Calculated properties

Within optB88-vdW, the (001) surface of epsilon-Ag3Sn (Pmmn) (5.3 Å film) is found to have a density of states within about 0.2 eV of the Fermi level of 0.361 states/eV per atom.